Calculations on Na2CdSn3O8 (R-3m) with Boltzmann equation in the hybrid HSE06 yield a share of the lattice thermal conductivity that is tunnelling between modes at 300 K by the Boltzmann equation in HSE06 of 2.69 %, a ratio of the lattice thermal conductivity in HSE06 at 300 K in the best direction to that in the worst of 1.21, a lattice thermal conductivity in HSE06 at 300 K in the worst direction of 9.96 W/(m K), a mean width of the phonons, as a share of their frequency, in HSE06 at 300 K of 1.7 % and a mean lattice thermal conductivity at 300 K by the Boltzmann equation in HSE06 of 11.36 W/(m K).
Calculations on NaCaSiO₃(OH) (P2₁, #4) with Boltzmann equation in the hybrid HSE06 yield a share of the lattice thermal conductivity that is tunnelling between modes at 300 K by the Boltzmann equation in HSE06 of 17.24 %, a ratio of the best direction's lattice thermal conductivity to the worst's at 300 K by the Boltzmann equation in HSE06 of 1.53, a lattice thermal conductivity in its worst direction at 300 K by the Boltzmann equation in HSE06 of 2.50 W/(m K), a mean width of the phonons, as a share of their frequency, in HSE06 at 300 K of 4.0 % and a mean lattice thermal conductivity in HSE06 at 300 K of 3.06 W/(m K).
Calculations on SrV4O10 (P-1) with Boltzmann equation in the hybrid HSE06 yield a share of the lattice thermal conductivity that is tunnelling between modes at 300 K by the Boltzmann equation in HSE06 of 19.80 % and a mean width of the phonons, as a share of their frequency, at 300 K by the Boltzmann equation in HSE06 of 2.29 %.
With Boltzmann equation in the hybrid HSE06, we obtain for Cd2Zn2Te3Se (C2) a share of the lattice thermal conductivity that is tunnelling between modes at 300 K by the Boltzmann equation in HSE06 of 1.00 %, a ratio of the best direction's lattice thermal conductivity to the worst's at 300 K by the Boltzmann equation in HSE06 of 1.06, a lattice thermal conductivity in its worst direction at 300 K by the Boltzmann equation in HSE06 of 5.20 W/(m K), a mean width of the phonons, as a share of their frequency, at 300 K by the Boltzmann equation in HSE06 of 1.30 % and a mean lattice thermal conductivity in HSE06 at 300 K of 5.4 W/(m K).
In experiments on ZnSiAs2 (I-42d), the thermal conductivity is 14 W/(m K) (298 K). Calculations on chalcopyrite ZnSiAs2 (I-42d) with Boltzmann equation in the hybrid HSE06 yield a share of the lattice thermal conductivity that is tunnelling between modes at 300 K by the Boltzmann equation in HSE06 of 1.00 %, a ratio of the best direction's lattice thermal conductivity to the worst's at 300 K by the Boltzmann equation in HSE06 of 1.03, a lattice thermal conductivity in its worst direction at 300 K by the Boltzmann equation in HSE06 of 20.70 W/(m K), a mean width of the phonons, as a share of their frequency, at 300 K by the Boltzmann equation in HSE06 of 0.50 % and a mean lattice thermal conductivity in HSE06 at 300 K of 21.06 W/(m K).
With Boltzmann equation in the hybrid HSE06, we obtain for β-Mg₃As₂ (P3̄m1, #164) a share of the lattice thermal conductivity that is tunnelling between modes at 300 K by the Boltzmann equation in HSE06 of 11.10 %, a ratio of the best direction's lattice thermal conductivity to the worst's at 300 K by the Boltzmann equation in HSE06 of 1.15, a lattice thermal conductivity in its worst direction at 300 K by the Boltzmann equation in HSE06 of 1.83 W/(m K), a mean width of the phonons, as a share of their frequency, at 300 K by the Boltzmann equation in HSE06 of 4.92 % and a mean lattice thermal conductivity in HSE06 at 300 K of 1.93 W/(m K).
Calculations on SrCuF4 (I4/mcm) with Boltzmann equation in the hybrid HSE06 yield a share of the lattice thermal conductivity that is tunnelling between modes at 300 K by the Boltzmann equation in HSE06 of 9.47 % and a mean width of the phonons, as a share of their frequency, at 300 K by the Boltzmann equation in HSE06 of 3.69 %.
Calculations on triple perovskite Ba₃CoTa₂O₉ with Boltzmann equation in the hybrid HSE06 yield a share of the lattice thermal conductivity that is tunnelling between modes at 300 K by the Boltzmann equation in HSE06 of 8.59 % and a mean width of the phonons, as a share of their frequency, at 300 K by the Boltzmann equation in HSE06 of 1.78 %.